First-principles data

Ge2As2Te5 (space group P-3m1, #164) by HSE06 hybrid DFT -> theoretical widest gap near the Fermi level 0.500 eV, theoretical gap between filled and empty levels 0.500 eV
BaFeS2O8 (space group P-3), neutral S vacancy, 36-atom cell by DFT (PBEsol) (remark: doubtful) -> theoretical widest gap near the Fermi level 0.588 eV
HfOsAs (space group P31m), neutral Os vacancy, 27-atom cell by optB88-vdW -> density of states within about 0.4 eV of the Fermi level 0.422 states/eV per atom
RuI3, Pt_Ru in a sheet, substituted fraction x = 1/8 by r2SCAN meta-GGA -> theoretical widest gap near the Fermi level 0.481 eV, theoretical gap between filled and empty levels 0.000 eV
V2NbTa2C5 (space group R-3m, #166) by r2SCAN meta-GGA -> lattice constant a 3.092 Å, lattice constant c 37.35 Å
V5S4 (space group I4/m, #87), C_S, substituted fraction x = 1/12 by mBEEF (remark: doubtful: it includes the strain energy of another functional's geometry) -> substitution energy 2.06 eV
LaZnAl (space group Imm2), neutral La vacancy (site 1 of 2), 24-atom cell by DFT-LDA (remark: doubtful: the average over energy may be far from the value at the Fermi level itself, and can even change the other way) -> density of states within about 0.4 eV of the Fermi level 0.585 states/eV per atom
Hf4Zr4CN7 (space group Cm), neutral O interstitial, 48-atom cell by v2-sregTM -> density of states within about 0.4 eV of the Fermi level 0.278 states/eV per atom
Ta3V2Mo3(010) (space group Immm, #71), 4.5 Å thick film by HSE06 hybrid DFT -> theoretical band gap 0.00 eV
Pd2Bi (space group Cmc21, #36) by HSE06 hybrid DFT (remark: doubtful: it includes the strain energy of another functional's geometry) -> formation energy -0.44 eV per atom
Ti5Te4 (space group I4/m), Ta substituting for Ti (12-fold site), 1 in 15 by r2SCAN meta-GGA -> density of states within about 0.4 eV of the Fermi level 0.776 states/eV per atom
Hf2Co3Al(10-10) (space group P63/mmc, #194), 13.0 Å thick film by DFT (PBEsol) -> theoretical band gap 0.00 eV